Computed values

Ir(111) with a quarter monolayer of O adsorbed at fcc hollows in a (2×2) pattern, C atom (bonded to 3 H, and to Ir of the surface) of intact adsorbed CH3, coverage = 0.98/nm2 / RPBE ΔSCF on r²SCAN+rVV10 geometries (remark: not checked against measurements) / shift in C 1s core ionisation energy (binding energy plus adsorbate-free surface work function) relative to carbon attached to 4 H in CH4 gas -2.87 eV